Relaxed structures from a DFT study of Na on Cd's site at the Cd core of the 30° Shockley partial in CdTe (F-43m)

They can include metastable forms and reference structures, such as a clean host or a free molecule. Learned potentials proposed many of the starting structures, and made any amorphous part.

The defect in the perfect supercell (Cd287NaTe288, charge -1), relaxed in r2SCAN:
576
Lattice="24.0947 -22.7167 0 24.0947 22.7167 0 0 0 18.5481" pbc="T T T"
Te 24.095 -19.88 0.001
Cd 26.771 -18.933 0.001
Te 18.74 -16.088 0.001
Te 26.769 -16.095 0.002
Cd 21.418 -15.146 0.001
Cd 29.447 -15.145 0.001
Te 13.385 -12.302 0
Te 21.415 -12.306 0.001
Te 29.44 -12.309 0.002
Cd 16.063 -11.359 0.001
Cd 24.094 -11.362 0.001
Te 16.062 -8.519 0
Te 24.088 -8.522 0
Te 32.08 -8.522 0.02
Cd 10.71 -7.569 0
Cd 18.74 -7.574 0
Cd 26.768 -7.575 0
Te 10.71 -4.73 0
Te 18.742 -4.734 -0.001
Te 26.775 -4.735 0
Te 34.814 -4.739 0.005
Cd 5.353 -3.785 0
Cd 13.387 -3.784 0
Cd 21.421 -3.79 -0.001
Te 21.421 -0.952 -0.001
Te 5.356 -0.946 0.001
Te 13.387 -0.946 0
Te 29.453 -0.949 -0.001
Te 37.467 -0.899 0.02
Te 45.515 -0.949 0.001
Cd 8.032 0.002 0.001
Cd 16.065 0.002 0
Cd 24.098 -0.001 -0.002
Te 8.034 2.839 0.001
Te 16.063 2.838 0
Te 32.127 2.838 0
Te 40.157 2.85 0.003
Cd 10.712 3.79 0.001
Cd 34.802 3.792 0
Cd 42.834 3.787 0.001
Te 10.712 6.624 0
Te 26.77 6.626 -0.002
Te 34.8 6.634 0.001
Cd 13.389 7.592 -0.001
Cd 21.411 7.58 -0.001
Cd 29.446 7.573 -0.001
Cd 37.48 7.574 0.001
Te 29.448 10.413 -0.002
Cd 16.087 11.371 0.039
Cd 24.084 11.362 0
Cd 32.123 11.362 -0.001
Te 32.129 14.202 -0.001
Cd 18.735 15.119 0.038
Cd 26.772 15.145 -0.002
Te 26.774 17.985 0
Cd 21.401 18.921 -0.001
Cd 24.093 22.712 0.002
Te 16.118 14.159 0.08
Cd 22.752 -18.938 2.318
Te 22.753 -16.096 2.32
Te 30.792 -16.087 2.318
Cd 17.401 -15.146 2.32
Cd 25.431 -15.149 2.32
Te 17.4 -12.305 2.32
Te 25.428 -12.31 2.321
Te 33.473 -12.296 2.314
Cd 12.046 -11.357 2.318
Cd 20.078 -11.362 2.32
Cd 28.108 -11.361 2.32
Cd 36.158 -11.337 2.3
Te 12.048 -8.516 2.318
Te 20.075 -8.522 2.319
Te 28.087 -8.522 2.327
Te 36.145 -8.504 2.309
Cd 14.725 -7.571 2.318
Cd 22.753 -7.577 2.318
Cd 30.763 -7.571 2.333
Cd 38.855 -7.596 2.317
Te 6.695 -4.729 2.319
Te 14.726 -4.732 2.318
Te 22.758 -4.737 2.317
Te 30.785 -4.73 2.322
Te 38.806 -4.739 2.309
Cd 9.371 -3.783 2.319
Cd 17.404 -3.786 2.317
Cd 25.437 -3.789 2.316
Cd 33.474 -3.793 2.305
Cd 41.482 -3.807 2.3
Te 41.491 -0.956 2.315
Te 1.342 -0.945 2.321
Te 9.372 -0.944 2.32
Te 17.403 -0.948 2.318
Te 25.435 -0.949 2.316
Te 33.46 -0.946 2.323
Cd 4.016 0.003 2.319
Cd 12.049 0.003 2.319
Cd 20.081 -0.004 2.317
Cd 28.114 -0.003 2.314
Cd 36.13 0.022 2.334
Cd 44.164 -0.011 2.315
Te 4.019 2.842 2.32
Te 12.049 2.84 2.321
Te 20.081 2.832 2.316
Te 28.11 2.838 2.316
Te 44.171 2.833 2.318
Te 36.134 2.862 2.327
Cd 6.696 3.792 2.318
Cd 14.726 3.79 2.319
Cd 22.756 3.787 2.316
Cd 30.788 3.785 2.316
Cd 38.818 3.788 2.321
Te 14.725 6.624 2.318
Te 22.755 6.624 2.315
Te 30.786 6.626 2.317
Te 38.817 6.631 2.321
Cd 17.411 7.549 2.329
Cd 9.377 7.585 2.314
Cd 25.43 7.574 2.316
Cd 33.461 7.577 2.318
Te 17.421 10.374 2.344
Te 25.433 10.413 2.315
Te 33.463 10.417 2.317
Cd 20.08 11.359 2.325
Cd 28.107 11.36 2.316
Te 20.12 14.193 2.343
Te 28.116 14.2 2.316
Cd 22.781 15.145 2.329
Cd 30.789 15.149 2.317
Te 22.76 17.985 2.318
Cd 25.431 18.931 2.319
Te 24.094 -19.88 4.637
Cd 26.771 -18.931 4.637
Te 18.737 -16.097 4.638
Te 26.774 -16.091 4.638
Cd 21.415 -15.152 4.638
Cd 29.453 -15.14 4.636
Te 13.383 -12.303 4.638
Te 21.414 -12.311 4.638
Te 29.453 -12.302 4.637
Cd 16.061 -11.36 4.638
Cd 24.092 -11.364 4.639
Cd 32.136 -11.353 4.632
Te 16.06 -8.52 4.637
Te 24.083 -8.524 4.64
Te 32.123 -8.514 4.638
Cd 10.712 -7.568 4.636
Cd 18.737 -7.575 4.636
Cd 26.759 -7.573 4.644
Cd 34.811 -7.574 4.623
Te 10.712 -4.729 4.637
Te 18.74 -4.736 4.636
Te 26.768 -4.733 4.639
Te 34.799 -4.73 4.636
Te 42.828 -4.738 4.632
Cd 5.355 -3.781 4.638
Cd 13.389 -3.783 4.637
Cd 21.419 -3.792 4.635
Cd 29.449 -3.785 4.637
Cd 37.484 -3.794 4.624
Te 21.42 -0.954 4.634
Te 45.508 -0.952 4.636
Te 5.358 -0.942 4.638
Te 13.388 -0.945 4.638
Te 29.444 -0.944 4.638
Te 37.474 -0.946 4.639
Cd 8.034 0.007 4.637
Cd 16.066 0.001 4.638
Cd 24.097 -0.002 4.634
Cd 32.124 -0.001 4.637
Cd 40.155 -0.012 4.633
Te 8.035 2.846 4.638
Te 16.065 2.837 4.638
Te 24.096 2.836 4.633
Te 32.12 2.842 4.639
Te 40.154 2.834 4.637
Cd 10.713 3.798 4.637
Cd 18.747 3.771 4.641
Cd 26.772 3.786 4.633
Cd 34.795 3.797 4.644
Cd 42.831 3.777 4.637
Te 10.713 6.634 4.636
Te 18.752 6.605 4.646
Te 26.772 6.625 4.633
Te 34.797 6.637 4.64
Cd 13.393 7.587 4.635
Cd 21.422 7.569 4.639
Cd 29.447 7.574 4.634
Cd 37.477 7.573 4.639
Te 13.389 10.422 4.632
Te 21.429 10.404 4.641
Te 29.45 10.414 4.634
Cd 16.074 11.359 4.638
Cd 24.1 11.357 4.64
Cd 32.124 11.364 4.635
Te 24.118 14.196 4.646
Te 32.131 14.204 4.635
Cd 18.744 15.135 4.638
Cd 26.787 15.147 4.641
Te 26.776 17.987 4.638
Cd 21.407 18.92 4.635
Cd 24.088 22.711 4.637
Te 16.071 14.194 4.662
Cd 22.752 -18.937 6.955
Te 22.756 -16.095 6.956
Te 30.792 -16.086 6.956
Cd 17.398 -15.152 6.955
Cd 25.434 -15.147 6.956
Te 17.397 -12.31 6.956
Te 25.435 -12.307 6.955
Te 33.47 -12.297 6.956
Cd 12.045 -11.355 6.955
Cd 20.074 -11.365 6.956
Cd 28.115 -11.357 6.955
Te 12.048 -8.516 6.956
Te 20.07 -8.525 6.955
Te 28.107 -8.518 6.955
Te 36.135 -8.511 6.956
Cd 14.725 -7.572 6.956
Cd 22.745 -7.576 6.955
Cd 30.79 -7.572 6.955
Cd 38.816 -7.57 6.955
Te 6.698 -4.726 6.956
Te 14.726 -4.733 6.955
Te 22.753 -4.737 6.955
Te 30.785 -4.73 6.955
Te 38.81 -4.728 6.956
Cd 9.374 -3.779 6.955
Cd 17.404 -3.789 6.955
Cd 25.431 -3.786 6.956
Cd 33.469 -3.79 6.956
Cd 41.492 -3.801 6.956
Te 17.404 -0.951 6.955
Te 41.491 -0.954 6.956
Te 1.338 -0.947 6.956
Te 9.374 -0.94 6.955
Te 25.429 -0.947 6.955
Te 33.46 -0.945 6.956
Cd 4.013 0.002 6.955
Cd 12.051 0.009 6.955
Cd 20.085 -0.014 6.956
Cd 28.107 0.002 6.955
Cd 36.14 -0.003 6.956
Cd 44.167 -0.011 6.956
Te 4.018 2.842 6.956
Te 12.051 2.846 6.956
Te 20.088 2.821 6.956
Te 28.105 2.842 6.956
Te 36.135 2.842 6.956
Te 44.171 2.833 6.956
Cd 6.695 3.793 6.956
Cd 14.729 3.795 6.956
Cd 22.761 3.78 6.955
Cd 30.782 3.789 6.956
Cd 38.816 3.778 6.956
Te 14.728 6.631 6.956
Te 22.764 6.617 6.956
Te 30.782 6.63 6.956
Te 38.815 6.622 6.956
Cd 9.377 7.583 6.956
Cd 17.409 7.57 6.955
Cd 25.438 7.57 6.956
Cd 33.456 7.583 6.955
Te 17.411 10.403 6.956
Te 25.444 10.408 6.956
Te 33.461 10.422 6.956
Cd 12.06 11.368 6.956
Cd 20.085 11.355 6.956
Cd 28.116 11.359 6.955
Te 20.091 14.193 6.956
Te 28.129 14.199 6.956
Cd 22.762 15.141 6.955
Cd 30.8 15.152 6.956
Te 22.755 17.982 6.956
Cd 25.428 18.928 6.956
Te 16.07 14.194 9.248
Te 24.094 -19.88 9.274
Cd 26.771 -18.931 9.274
Te 18.737 -16.097 9.273
Te 26.774 -16.091 9.274
Cd 21.415 -15.152 9.273
Cd 29.453 -15.14 9.275
Te 13.383 -12.303 9.273
Te 21.414 -12.311 9.273
Te 29.453 -12.302 9.274
Cd 16.061 -11.361 9.273
Cd 24.092 -11.364 9.272
Cd 32.136 -11.353 9.279
Te 16.06 -8.52 9.274
Te 24.083 -8.524 9.27
Te 32.123 -8.514 9.273
Cd 10.712 -7.567 9.275
Cd 18.737 -7.575 9.275
Cd 26.759 -7.573 9.266
Cd 34.812 -7.575 9.289
Te 10.712 -4.729 9.274
Te 18.74 -4.736 9.275
Te 26.768 -4.733 9.272
Te 34.8 -4.73 9.275
Te 42.828 -4.738 9.28
Cd 5.355 -3.781 9.274
Cd 13.389 -3.783 9.274
Cd 21.419 -3.793 9.276
Cd 29.449 -3.785 9.274
Cd 37.485 -3.794 9.288
Te 21.42 -0.955 9.277
Te 45.508 -0.952 9.276
Te 5.358 -0.942 9.273
Te 13.388 -0.945 9.273
Te 29.444 -0.944 9.273
Te 37.474 -0.946 9.273
Cd 8.034 0.007 9.274
Cd 16.066 0.001 9.274
Cd 24.097 -0.003 9.278
Cd 32.123 0 9.274
Cd 40.155 -0.012 9.279
Te 8.035 2.846 9.274
Te 16.065 2.837 9.273
Te 24.096 2.836 9.278
Te 32.12 2.843 9.272
Te 40.154 2.834 9.274
Cd 10.713 3.798 9.274
Cd 18.747 3.772 9.271
Cd 26.772 3.786 9.278
Cd 34.795 3.797 9.267
Cd 42.831 3.776 9.275
Te 10.714 6.634 9.275
Te 18.752 6.605 9.266
Te 26.772 6.625 9.278
Te 34.797 6.637 9.271
Cd 13.394 7.587 9.277
Cd 21.423 7.569 9.272
Cd 29.447 7.574 9.277
Cd 37.477 7.573 9.272
Te 13.389 10.421 9.28
Te 21.429 10.404 9.272
Te 29.45 10.414 9.277
Cd 16.074 11.359 9.275
Cd 24.099 11.357 9.272
Cd 32.124 11.364 9.276
Te 24.118 14.196 9.266
Te 32.131 14.204 9.277
Cd 18.743 15.135 9.275
Cd 26.787 15.147 9.271
Te 26.776 17.987 9.273
Cd 21.408 18.92 9.277
Cd 24.088 22.711 9.274
Cd 22.752 -18.938 11.592
Te 22.753 -16.097 11.592
Te 30.792 -16.087 11.593
Cd 17.401 -15.146 11.591
Cd 25.431 -15.149 11.591
Te 17.399 -12.305 11.592
Te 25.428 -12.31 11.59
Te 33.473 -12.296 11.597
Cd 12.046 -11.357 11.593
Cd 20.078 -11.362 11.591
Cd 28.107 -11.361 11.59
Cd 36.158 -11.337 11.612
Te 12.048 -8.516 11.594
Te 20.075 -8.522 11.592
Te 28.087 -8.522 11.584
Te 36.145 -8.504 11.603
Cd 14.725 -7.571 11.593
Cd 22.753 -7.577 11.592
Cd 30.763 -7.571 11.577
Cd 38.855 -7.596 11.592
Te 6.695 -4.729 11.592
Te 14.726 -4.732 11.593
Te 22.758 -4.738 11.594
Te 30.785 -4.73 11.588
Te 38.806 -4.74 11.603
Cd 9.371 -3.782 11.592
Cd 17.403 -3.787 11.593
Cd 25.437 -3.789 11.595
Cd 33.474 -3.793 11.605
Cd 41.482 -3.808 11.612
Te 41.491 -0.957 11.597
Te 1.342 -0.945 11.591
Te 9.372 -0.944 11.591
Te 17.403 -0.949 11.593
Te 25.435 -0.95 11.595
Te 33.46 -0.946 11.588
Cd 4.016 0.003 11.591
Cd 12.049 0.003 11.592
Cd 20.082 -0.004 11.595
Cd 28.114 -0.003 11.597
Cd 36.13 0.023 11.576
Cd 44.164 -0.012 11.597
Te 4.019 2.842 11.592
Te 12.049 2.84 11.591
Te 20.081 2.832 11.595
Te 28.11 2.838 11.595
Te 44.171 2.833 11.593
Te 36.134 2.863 11.584
Cd 6.696 3.792 11.593
Cd 14.726 3.79 11.592
Cd 22.756 3.787 11.595
Cd 30.788 3.785 11.595
Cd 38.818 3.788 11.591
Te 14.725 6.623 11.593
Te 22.756 6.624 11.597
Te 30.786 6.626 11.594
Te 38.817 6.631 11.59
Cd 17.411 7.55 11.582
Cd 9.377 7.585 11.597
Cd 25.43 7.574 11.595
Cd 33.461 7.577 11.593
Te 17.42 10.375 11.57
Te 25.433 10.413 11.597
Te 33.463 10.417 11.594
Cd 20.079 11.359 11.587
Cd 28.107 11.36 11.595
Te 20.119 14.193 11.57
Te 28.116 14.2 11.595
Cd 22.779 15.144 11.582
Cd 30.789 15.149 11.594
Te 22.759 17.985 11.594
Cd 25.431 18.931 11.592
Te 16.117 14.159 13.831
Te 24.095 -19.88 13.91
Cd 26.771 -18.933 13.91
Te 18.74 -16.088 13.91
Te 26.769 -16.095 13.91
Cd 21.418 -15.146 13.91
Cd 29.447 -15.145 13.91
Te 13.385 -12.302 13.911
Te 21.415 -12.306 13.91
Te 29.44 -12.309 13.908
Cd 16.063 -11.359 13.911
Cd 24.094 -11.362 13.91
Cd 32.123 -11.357 13.915
Te 16.062 -8.519 13.911
Te 24.088 -8.522 13.91
Te 32.079 -8.522 13.891
Cd 10.71 -7.569 13.912
Cd 18.74 -7.573 13.911
Cd 26.768 -7.575 13.911
Cd 34.769 -7.596 13.933
Te 10.71 -4.73 13.911
Te 18.742 -4.734 13.911
Te 26.775 -4.735 13.912
Te 34.814 -4.739 13.906
Te 42.832 -4.742 13.924
Cd 5.353 -3.785 13.911
Cd 13.387 -3.784 13.911
Cd 21.421 -3.79 13.912
Cd 29.459 -3.793 13.915
Cd 37.492 -3.743 13.933
Te 21.421 -0.952 13.912
Te 5.356 -0.946 13.91
Te 13.387 -0.946 13.911
Te 29.453 -0.95 13.912
Te 37.466 -0.898 13.89
Te 45.515 -0.95 13.911
Cd 8.032 0.002 13.91
Cd 16.065 0.002 13.911
Cd 24.098 -0.001 13.913
Cd 32.135 -0.006 13.915
Cd 40.154 0.003 13.915
Te 8.034 2.839 13.91
Te 16.063 2.838 13.911
Te 24.095 2.838 13.913
Te 32.127 2.838 13.911
Te 40.157 2.85 13.909
Cd 10.712 3.79 13.91
Cd 18.742 3.785 13.913
Cd 26.772 3.786 13.913
Cd 34.802 3.792 13.911
Cd 42.834 3.787 13.91
Te 10.712 6.624 13.911
Te 18.74 6.618 13.914
Te 26.771 6.626 13.913
Te 34.8 6.634 13.911
Cd 13.389 7.592 13.912
Cd 21.411 7.58 13.912
Cd 29.447 7.573 13.912
Cd 37.479 7.574 13.91
Te 13.394 10.417 13.924
Te 21.411 10.415 13.916
Te 29.448 10.413 13.912
Cd 16.087 11.372 13.876
Cd 24.084 11.362 13.912
Cd 32.123 11.362 13.912
Te 24.101 14.2 13.913
Te 32.129 14.202 13.912
Cd 18.735 15.118 13.876
Cd 26.772 15.145 13.913
Te 26.774 17.985 13.911
Cd 21.399 18.92 13.912
Cd 24.092 22.712 13.91
Cd 22.764 -18.925 16.229
Te 22.758 -16.086 16.23
Te 30.774 -16.106 16.23
Cd 17.401 -15.145 16.23
Cd 25.437 -15.144 16.23
Te 17.401 -12.304 16.23
Te 25.43 -12.306 16.23
Te 33.433 -12.339 16.23
Cd 12.046 -11.356 16.23
Cd 20.079 -11.361 16.23
Cd 28.11 -11.359 16.229
Cd 36.101 -11.345 16.23
Te 36.026 -8.557 16.23
Te 12.048 -8.516 16.23
Te 20.076 -8.521 16.229
Te 28.099 -8.521 16.23
Cd 14.725 -7.571 16.23
Cd 22.755 -7.576 16.229
Cd 30.785 -7.579 16.23
Na 38.806 -7.564 16.229
Te 6.694 -4.73 16.23
Te 14.726 -4.732 16.229
Te 22.759 -4.736 16.229
Te 30.797 -4.736 16.23
Te 38.816 -4.612 16.229
Cd 9.37 -3.784 16.23
Cd 17.404 -3.786 16.229
Cd 25.439 -3.789 16.23
Cd 33.491 -3.804 16.23
Cd 41.469 -3.749 16.231
Te 33.471 -0.953 16.23
Te 1.338 -0.95 16.23
Te 9.371 -0.945 16.229
Te 17.403 -0.948 16.23
Te 25.437 -0.949 16.23
Te 41.518 -0.903 16.23
Cd 4.012 -0.006 16.229
Cd 12.049 0.003 16.229
Cd 20.081 -0.004 16.23
Cd 28.116 -0.003 16.229
Cd 36.146 0.007 16.23
Cd 44.19 0.017 16.23
Te 4.011 2.833 16.23
Te 12.049 2.84 16.23
Te 20.081 2.833 16.23
Te 28.112 2.838 16.23
Te 36.138 2.854 16.23
Te 44.182 2.857 16.23
Cd 6.688 3.776 16.23
Cd 14.726 3.794 16.23
Cd 22.755 3.79 16.23
Cd 30.79 3.784 16.23
Cd 38.819 3.789 16.23
Te 14.725 6.626 16.23
Te 22.753 6.627 16.23
Te 30.787 6.626 16.23
Te 38.818 6.632 16.23
Cd 9.358 7.552 16.23
Cd 17.4 7.588 16.229
Cd 25.428 7.575 16.23
Cd 33.462 7.577 16.23
Te 17.389 10.413 16.231
Te 25.43 10.414 16.23
Te 33.463 10.417 16.23
Cd 20.054 11.375 16.23
Cd 28.104 11.359 16.229
Te 20.073 14.209 16.231
Te 28.115 14.199 16.23
Cd 22.74 15.14 16.229
Cd 30.788 15.148 16.23
Te 22.756 17.983 16.229
Cd 25.426 18.926 16.23
Cd 32.123 -11.356 18.545
Cd 34.77 -7.596 18.526
Te 42.833 -4.741 18.537
Cd 29.459 -3.792 18.545
Cd 37.493 -3.745 18.525
Cd 32.135 -0.006 18.545
Cd 40.154 0.003 18.545
Te 24.096 2.838 18.546
Cd 18.741 3.785 18.546
Cd 26.772 3.786 18.546
Te 18.74 6.619 18.545
Te 13.394 10.417 18.537
Te 21.412 10.416 18.545
Te 24.101 14.2 18.545
